Simulation summary

| compound | case | method | remark | result |
|---|---|---|---|---|
| SiO₂ (amorphous, Si-CH₃ coverage 4.1 nm⁻²) | Cl atom (in BCl2; bonded to B; one of 2 alike) of reacted BCl3 (split into CH3BCl2 (with CH3 from the slab, with no bond to the surface) and Cl (on Si)), adsorption density 0.69 nm⁻² | PBEsol ΔSCF on r2SCAN+rVV10 geometries | its lab check passed, but had no case like this; one small patch, and a learned potential made the glass; other products may be lower | core-level Cl 2p3/2 binding energy (from the vacuum level of the adsorbate-free surface, calibrated to one measured line) 205.36 eV |
| bare NiAl(110) | Cl atom (bonded to Mo, and to Al of the surface; Cl-Mo 2.68 Å, Cl-surface Al 2.25 Å) of intact adsorbed MoOCl4, coverage 1.08 per nm² | RPBE ΔSCF on r2SCAN+rVV10 geometries | its lab check passed, but had no case like this; may be in another magnetic state; at best metastable, as a reacted form is lower | core-level Cl 2p3/2 binding energy (from the Fermi level, calibrated to one measured line) 198.34 eV |